HfPt2Ni [P4/mmm, no. 123] / vdW-DF-cx / N(E) within ~0.4 eV of E_F 0.290 states/eV per atom
Zr6AuSn [Pm-3, no. 200], Cd substitutional on Sn (Cd_Sn), 1 in 4 / HSE / N(E) within ~0.4 eV of E_F 0.665 states/eV per atom
Y2IrNi3Ga4 [P-4m2, no. 115], neutral Ga antisite on the Y site (Ga_Y), 30-atom cell / DFT-LDA / N(E) within ~0.4 eV of E_F 0.530 states/eV per atom
Ca3Mg2Al [P2/m], neutral Mg-on-Al antisite, 48-atom cell / HSE / N(E) within ~0.4 eV of E_F 0.574 states/eV per atom
Hf2TiGe2 [P4/mbm] / SCAN+rVV10 / N(E) within ~0.4 eV of E_F 0.737 states/eV per atom
Fe6BSi2 [P-62m, no. 189] / HSE / N(E) within ~0.4 eV of E_F 0.251 states/eV per atom / spin polarisation in the vicinity of the Fermi level -54.49 % / largest single-site spin moment (m_max) 2.656 μB
Ge4SiC [I-4m2] / r²SCAN+D3(BJ) / N(E) within ~0.4 eV of E_F 0.063 states/eV per atom
TaCo3Al2 [P4/mmm, no. 123] / HSE12s / N(E) within ~0.4 eV of E_F 0.341 states/eV per atom
Zr4RuN2 [Cmcm, no. 63], Hf substitutional on Zr (Hf_Zr) (next to 2 N and 2 Ru), 1 in 16 / r²SCAN+SOC / N(E) within ~0.4 eV of E_F 0.448 states/eV per atom
VNb2TaC4 [R-3m, no. 166], N substitutional on C (N_C) (next to 3 Nb and 3 Ta), 1 in 16 / r²SCAN+SOC / N(E) within ~0.4 eV of E_F 0.386 states/eV per atom
HfN [P63/mmc, no. 194], C substitutional on N (C_N), 1 in 24 / HSE / N(E) within ~0.4 eV of E_F 0.195 states/eV per atom
Sr2TiRuO6 [Fm-3m, no. 225] / DFT-LDA (remark: doubtful) / N(E) within ~0.4 eV of E_F 0.497 states/eV per atom
CoNi2Si3 [P4/mmm, no. 123] / DFT-LDA / N(E) within ~0.4 eV of E_F 0.466 states/eV per atom
La2Zn3GaGe4 [P-4m2, no. 115] / rMS-RPBEl / N(E) within ~0.4 eV of E_F 0.340 states/eV per atom
RuPdGaAl [F-43m, no. 216], Si substitutional on Ga (Si_Ga), 1 in 8 / r²SCAN / N(E) within ~0.4 eV of E_F 0.388 states/eV per atom
YLu2Sc3Pd6 [Immm, no. 71] / optPBE-vdW / N(E) within ~0.4 eV of E_F 0.690 states/eV per atom
LaAu3 [P63/mmc, no. 194] / optB86b-vdW / N(E) within ~0.4 eV of E_F 0.394 states/eV per atom
Fe3Pt5CoNi [Pm, no. 6] / r²SCAN / N(E) within ~0.4 eV of E_F 0.602 states/eV per atom / spin polarisation in the vicinity of the Fermi level -51.91 % / largest single-site spin moment (m_max) 3.349 μB / excess enthalpy over a mechanical mixture of P2/m Fe3Pt5Ni2 and P2/m Fe3Pt5Co2 -0.653 meV per atom
CaAl2Si2 [P63/mmc], Ge substituting for Si, 1 in 12 / r²SCAN+SOC / N(E) within ~0.4 eV of E_F 0.144 states/eV per atom
Hf2GeAs3 [P-4m2, no. 115], neutral Ge vacancy defect (Vac_Ge), 24-atom cell / optB86b-vdW / N(E) within ~0.4 eV of E_F 0.317 states/eV per atom
Y5RuIn4 [P4/mmm, no. 123], neutral Ru vacancy defect (Vac_Ru), 40-atom cell / GGA-PBEsol / N(E) within ~0.4 eV of E_F 0.654 states/eV per atom
Pd5Se2 [P-1, no. 2] / HSE / N(E) within ~0.4 eV of E_F 0.414 states/eV per atom
A15 V3Ir, Pb substitutional on vanadium (Pb_V), 1 in 24 / AM05 / N(E) within ~0.4 eV of E_F 0.860 states/eV per atom
RuRh7Pt4 [P-3m1] / r²SCAN / N(E) within ~0.4 eV of E_F 1.392 states/eV per atom
Mg3Y3PdCuAl [P3, no. 143], neutral Pd antisite on the Y site (Pd_Y), 27-atom cell / HSE12 / N(E) within ~0.4 eV of E_F 0.514 states/eV per atom
Ca2Ni3GaGe4 [P-4m2], neutral Ni vacancy (4-fold site), 30-atom cell / r²SCAN+rVV10 / N(E) within ~0.4 eV of E_F 0.403 states/eV per atom
ScPd12Sn3 [P4/mmm, no. 123], neutral Sc antisite on the Pd site (Sc_Pd) (site 3 of 5), 32-atom cell / r²SCAN / N(E) within ~0.4 eV of E_F 0.381 states/eV per atom
Pt5Cu [Cmmm, no. 65] / MS-PBEl / N(E) within ~0.4 eV of E_F 1.051 states/eV per atom
Sc4InS2 [Cmcm, no. 63], neutral S vacancy defect (Vac_S), 28-atom cell / r²SCAN / N(E) within ~0.4 eV of E_F 0.647 states/eV per atom
LaAu4AgGa2 [R-3m], neutral Ga-on-Ag antisite, 32-atom cell / HSE / N(E) within ~0.4 eV of E_F 0.311 states/eV per atom
Zr2Co3Si5 [C2/c, no. 15], neutral Si antisite on the Co site (Si_Co) (5-fold site), 40-atom cell / r²SCAN / N(E) within ~0.4 eV of E_F 0.304 states/eV per atom / spin polarisation in the vicinity of the Fermi level -2.33 % / net spin magnetic moment per cell 1.562 μB / largest single-site spin moment (m_max) 0.506 μB
HfCoSn [P-62c, no. 190], neutral Sn antisite on the Co site (Sn_Co) (9-fold site), 36-atom cell / r²SCAN / N(E) within ~0.4 eV of E_F 0.455 states/eV per atom